{"formula": "fluorine-terminated m-ZrO2(-111) with a F surface density of 18.0 nm⁻²", "case": "reaction Zr* + F* + C2H6(g) → Zr(C2H5)* + HF(g) at a top Zr atom (originally bonded to 6 F; already out on the surface, 6.4 Å from its lattice site), 1.33 nm² supercell with the surface rebuilt", "xc": "r2SCAN+rVV10", "remark": "not checked against measurements; includes a rearrangement of the surface; the surface has many rebuilt forms, and lower ones may exist; the surface is metastable, as it has a lower form", "ligand uptake energy (negative = exothermic) [eV]": 2.26}